Computed values

[r2SCAN with HSE06 band edges] RbH2PO3 (space group P21/c), Sr on Rb's site, site 4e at 0.05 0.02 0.23: no. of unpaired electrons for defect charge +1 = 0.00, no. of unpaired electrons for defect charge 0 = 1, no. of unpaired electrons for defect charge -1 = 0.00
[r2SCAN with HSE06 band edges] InGaN₂ (space group No. 26), vacant In site (Vac_{In}): no. of unpaired electrons for defect charge +3 = 0.00, no. of unpaired electrons for defect charge +1 = 0.00, no. of unpaired electrons for defect charge 0 = 3, no. of unpaired electrons for defect charge -1 = 2, no. of unpaired electrons for defect charge -2 = 1